Simulation summary

AgPbAsO4 [P-1]
functional: DFT-r2SCAN
mean atomic volume: 15.4 A^3/atom

PdCu2Au3In3 [P-62m]
functional: DFT-r2SCAN
density of states at the Fermi level with spin-orbit coupling: 0.36 per eV per atom